1. orthorhombic GePb3S4 [#38]: r2SCAN (remark: doubtful) hole conductivity effective mass (directional harmonic mean) 0.401 m0
2. HfTiSe4 [Pmn21]: GAM (remark: doubtful: the gap is so narrow that the bands may be inverted) hole conductivity effective mass (directional harmonic mean) 0.951 m0
3. monoclinic rubidium hydrogen selenide (RbHSe) [#11]: r2SCAN hole conductivity effective mass (directional harmonic mean) 0.959 m0
4. monoclinic CdHg2MgTe4 [#8]: MGGAC hole conductivity effective mass (directional harmonic mean) 0.241 m0
5. trigonal sodium hexafluorozirconate (Na2ZrF6) [#162]: PBEsol (remark: doubtful) hole conductivity effective mass (directional harmonic mean) 8.528 m0
6. trigonal BaO8Si2Sr2Zn [#164]: PBEsol+U (remark: doubtful) hole conductivity effective mass (directional harmonic mean) 2.718 m0
7. GaAl2P2N [Imm2]: r2SCAN hole conductivity effective mass (directional harmonic mean) 0.353 m0
8. cubic perovskite HfO3Sn: PBEsol hole conductivity effective mass (directional harmonic mean) 0.379 m0, Hill-averaged shear modulus GH 84.49 GPa, E_VRH 218.7 GPa, highest Γ-point phonon frequency of the simulation cell 583.7 1/cm, Voigt-Reuss-Hill Poisson ratio ν_VRH 0.294, polycrystalline longitudinal sound velocity 5.913 km s⁻¹
9. cubic HfK2O6W [#225]: r2SCAN (remark: doubtful) hole conductivity effective mass (directional harmonic mean) 1.535 m0
10. orthorhombic AgSe3SrY [#63]: PBEsol hole conductivity effective mass (directional harmonic mean) 0.361 m0, Hill-averaged shear modulus GH 16.49 GPa, E_VRH 44.61 GPa, Voigt-Reuss-Hill Poisson ratio ν_VRH 0.352, polycrystalline longitudinal sound velocity 3.518 km s⁻¹
11. monoclinic Cu2MgSeSnTe3 [#8]: r2SCAN hole conductivity effective mass (directional harmonic mean) 0.176 m0
12. orthorhombic Cd2InKSe2Te2 [#42]: LDA hole conductivity effective mass (directional harmonic mean) 0.302 m0